the gas-phase dissociation FeCpH → FeCp + H by PBE0-D3(BJ)//ωB97X-D3(BJ) (remark: not checked against measurements; a ground state's spin is unsure) → bond dissociation energy at 0 K 3.01 eV